FeAl6Ge2 (P-62m), (10-10) surface, 17.5 Å film by r²SCAN+rVV10 → workfunction 4.03 eV
tetragonal Heusler FeRh$_{2}$Sn, (100) face, slab thickness = 8.2 Å by LDA → workfunction 4.85 eV
Au8 Pd2 Y1 (C2/m), (100) face, slab thickness = 7.2 Å by r2SCAN → workfunction 4.74 eV
TiGa (I41/amd), (001) surface, 4.8 Å film by SCAN+rVV10 → workfunction 4.10 eV